DFT results

When a Si atom (bonded to 1 H at 1.47 Å and 3 Si at 2.32 to 2.33 Å; bonded to the added H; 2.1 Å into the Si from the interface) at a Si vacancy with added 3 H (charge -1; 3.3 Å into the Si from the interface) in a stack of SiO2 on Si(001) (model 3) is calculated with PBEsol ΔSCF on HSE06 geometries (remark: atoms' shifts narrowly missed their lab check; one small model of the interface; the frozen core made Si's shifts 12% too large in test molecules), the Si 2p core-level shift relative to the same atom in the defect-free structure is -0.37 eV, the Si 2p initial-state shift referenced to the same atom without the defect is -0.58 eV and the contribution of final-state screening to the silicon 2p XPS shift compared with the same atom without the defect is 0.21 eV.